Al (Fm-3m), kink in the step along [011] on the (100) surface, unreconstructed, from the vicinal (11 -2 1) surface with kinks 8.5 Å apart and terraces 10.4 Å wide
functional: GGA-PBEsol
kink relaxation energy (unrelaxed minus relaxed): 25 meV
total coordination deficit per kink relative to the straight step (r_cut = 3.41 Å): 1